Computed values

PET-OMat-S (machine-learned potential) gives YSc2Al2N5 (C2/m) (-0.5% biaxial strain in the (001) plane) a volume of 10.9 Å³ per atom.

mBEEF predicts that rhombohedral La2PdCuO6 (R-3) (+3% isotropic strain within the (0001) plane) has a volume of 12.6 Å³ per atom.